Calculated properties

* F2MnO (010) surface (P21/c), film 12.3 angstroms in thickness: GGA-PBEsol total magnetic moment per atom 1.00 Bohr magnetons per atom
* AlAsGaP (P3m1), P-site Te (TeP), 1 of 9 replaced: r²SCAN a 3.964 angstrom, c-axis length 6.500 angstrom, avg. dopant–NN distance (4 neighbors) 2.696 angstrom, volumetric strain based on volume per atom 2.504 %